[MACE-MPA-0 (machine-learned potential)] tetragonal TaTi2Ge2 in P4/mbm, tetragonal, neutral Ta monovacancy (VTa), supercell size: 30 atoms, reference: pure elements: defect formation energy = 2.63 eV
[HSE06+D3(BJ)] triclinic Pt2VS4Te2 in P-1, triclinic, neutral Te-on-vanadium antisite (Te_V), supercell size: 36 atoms, reference: pure elements (remark: doubtful: it includes the strain energy of another functional's geometry): defect formation energy = 2.07 eV
[HSE] monoclinic Ti2WSiC4 in Pm, monoclinic, neutral Si interstitial (Si_i), supercell size: 32 atoms, reference: pure elements (remark: doubtful: it includes the strain energy of another functional's geometry): defect formation energy = 1.31 eV
[optB88-vdW] orthorhombic MoNb2ZrS8 in Imm2, orthorhombic, neutral S monovacancy (VS) (site 4 of 4), supercell size: 24 atoms, reference: pure elements (remark: doubtful: it includes the strain energy of another functional's geometry): defect formation energy = 2.56 eV